Within r2SCAN+rVV10, CaAu2O2 (I4_1/amd) is found to have a density of 9.68 g cm⁻³, a formation energy with respect to competing phases of 289 meV atom⁻¹ and a cohesive energy (E_coh) of 4.29 eV/atom.
K2Ca7 (P-3m1) was studied in r2SCAN+rVV10, where its density equals 1.40 g cm⁻³, its formation energy with respect to competing phases equals 43 meV atom⁻¹, its cohesive energy (E_coh) equals 1.88 eV/atom and its D(E_F) equals 0.64 per eV per atom.
Sr2YS3 (P63/mmc) was studied in r2SCAN+rVV10, where its surface energy of the most stable facet and termination equals 0.75 J/m² and its work function ϕ of the energetically favoured termination of the easiest-to-form crystal face equals 2.52 eV.
TaGaSi (Fdd2) was studied in r2SCAN, where its average volume per atom equals 15 Å3/atom.
Ca4YO4N (I4/m) was studied in r2SCAN, where its density equals 3.87 g cm⁻³, its formation energy with respect to competing phases equals 45 meV atom⁻¹ and its cohesive energy (E_coh) equals 5.78 eV/atom.
Within r2SCAN+U, Bi4Fe8O19 (P2/m) is found to have a bulk elastic modulus of 96 GPa.
Within r2SCAN+rVV10, HfSnS3 (Pnma) is found to have a calculated E_g of 1.3 eV.
Within r2SCAN, MnFe6B2 (Immm) is found to have a site magnetic moment (max.) of 3.27 Bohr magnetons, a magnetisation μ_0M of 2.22 T, a spin polarization ratio at the Fermi energy (absolute value) of 38 % and an energetic preference for ferromagnetism over the lowest-lying alternative ordering of 10 meV per magnetic atom.
Within HSE06, as a correction to r2SCAN+rVV10, the (10-10) surface of wurtzite BeTe (P63mc) (atoms: as cut, against: CdTe) is found to have an IP (HSE06) of 5.17 eV and an electron affinity (EA) from the HSE06 hybrid functional of 2.26 eV.
Within PBEsol, the (001) surface of V2ZnN (Cmcm) is found to have an electron work function of 4.2 eV.
Within r2SCAN, W3Ir2Pt3 (Amm2) is found to have an average volume per atom of 15 Å3/atom.
Within PBE0, SrAl2ThO6 (Cmcm) is found to have an average volume per atom of 11 Å3/atom.
Within r2SCAN, Hf4Mn7Bi4 (P-3m1) is found to have a density of 10.30 g cm⁻³, a formation energy with respect to competing phases of 95 meV atom⁻¹, a cohesive energy (E_coh) of 3.88 eV/atom and a D(E_F) of 0.49 per eV per atom.
Hf4Zr2PbSnB10 (P3m1) was studied in r2SCAN, where its E_form equals -0.9 eV/atom.
Within r2SCAN, AlV3Mo6S18 (P6_3/mmc) is found to have an average volume per atom of 18 Å3/atom.
HgZn3 (P63/mmc) was studied in r2SCAN, where its E_form equals 0.1 eV/atom.